Computed values

At the optB88-vdW//rev-vdW-DF2 level, the reaction C$_{2}$H$_{5}$* + O* → CH$_{3}$CH* + OH* on the Ir(100) surface (remark: not checked against measurements) shows a Δ$_{r}$E for separately adsorbed species of -0.45 eV.

According to r2SCAN+rVV10, the reaction GeH2C4H9* → GeH3* + CH2C(CH3)2(g) (β-hydride elimination; the group's β H atom goes to the Ge atom that bore the alkyl) at the two atoms of one dimer (Ge-GeH2C4H9 and Ge-H) on otherwise H-covered Si(001)-2×1, with its top layer of Ge (2.36 nm² cell) (remark: not checked against measurements) has a reaction energy ΔE with the products at infinite separation of 1.24 eV, an energy of reaction to the adsorbed products, without desorption of 1.05 eV and a desorption energy of the gas-phase product of 0.20 eV.

At the HSE06-D3(BJ)//r2SCAN+rVV10 level, the etch step (*Si)2(*SiCl)SiCl + Cl(g) → (*Si)(*SiCl)SiCl2 + *Si• (Cl• breaking the Si-Si back bond; biaxially strained by -2%) on (2×1) Si(100) with Cl on every dimer atom, one each (1.14 nm² cell) (remark: not checked against measurements; its electronic state is in doubt; without the halogen atom's spin-orbit coupling) shows a reaction energy referenced to the separated reactants of -1.22 eV.

According to r2SCAN+rVV10, the reaction Ta-O + HBr → Ta-Br + H-O of one molecule with one Ta-O bond in amorphous phase of Ta$_{2}$O$_{5}$ (mean over 3 typical bonds) (remark: this method missed its lab check on reaction energies; a learned potential made the glass; the search is unsure in glasses with a metal; many such bonds gave no path; at some sites the attacked bond doesn't fully break; at some sites the search may have missed a lower form; at some sites it includes a lasting rearrangement of the glass) has a product-state energy with the free molecule plus empty glass as the zero of energy (negative = more stable) of 1.67 eV.

At the ωB97M-V//r2SCAN+rVV10 level, the ligand transfer F* + AlCl3 → Cl* + AlFCl2, which hands Cl to a top Ga atom (originally bonded to 5 F) on GaF3(01-12) at its fivefold site (2.01 nm² cell) (remark: not checked against measurements; the ligand ends on another atom) shows a reaction energy from the most stable bound state found to the separated products of 2.59 eV.

According to optB88-vdW//rev-vdW-DF2, the elementary step RuCl$_{2}$* + H* → RuCl* + HCl* on Al/Ru-terminated RuAl(110) (remark: this method puts whole depositions too far uphill) has a Δ$_{r}$E for separately adsorbed species of 1.36 eV.

At the RPBE//rev-vdW-DF2 level, CH$_{2}$CHC* → CHCHC* + H* on Al/Cu-terminated η2-CuAl(001) (axes b < c < a) (remark: not checked against measurements) shows a Δ$_{r}$E for separately adsorbed species of 0.57 eV.

At the rev-vdW-DF2 level, the reaction Hf(NH2)CpCl2* → Hf(HCl)Cp(NH)Cl* on Hf/N-terminated HfN(100) (remark: this method puts whole depositions too far uphill) shows a Δ$_{r}$E for separately adsorbed species of 2.79 eV.